Simulation summary

LaY₃Hf₃ZrO₁₄ [#166] / DFT-PBEsol / volume 13.1 Å³ per atom
Ca₄Ir [#221], Co-on-Ir substitution (Co_Ir), 1 of 8 replaced / PBEsol+DMFT / largest lasting moment of a d shell in the paramagnet 0.556 μB / largest instantaneous moment of a d shell 1.263 μB
Pt₅Se₉Te [#1], neutral Se vacancy (V_Se) (site 2 of 9), 30-site supercell / r²SCAN+rVV10 / mean outward shift of the defect site's first shell of neighbours 0.020 Å / largest shift of a host atom 0.108 Å
Ag₄Cu₂Ni₃ [#8] / DFT-PBEsol / density of states within about 0.4 eV of the Fermi level 0.898 states/eV per atom / spin polarisation near the Fermi level -15.16 % / largest spin moment on one atom 0.235 μB / energy of mixing from Ag4Cu5 and Ag4Ni5 in the C2/m structure 11.18 meV/atom
Y5Ag [P4/mmm], Ta substituting for Y (site 1 of 3), 1 in 20 / DFT-PBEsol / density of states within about 0.4 eV of the Fermi level 1.330 states/eV per atom
CrPO5 [P4/n], sheet, 1 layer / optPBE-vdW / formation energy -2.03 eV per atom
RhGeTe(0 0 1) surface [#61], 11.5 Å thin film / DFT-HSE06 / ionization energy 5.50 eV
Ba₂Ag₂Cu₂SeS₃ [#8] / DFT-HSE06 / density 5.767 g/cm³ / mean distance to the nearest neighbour 2.495 Å / lattice constant a 13.78 Å / lattice constant b 5.962 Å / lattice constant c 5.555 Å / β of the conventional cell 90.14 °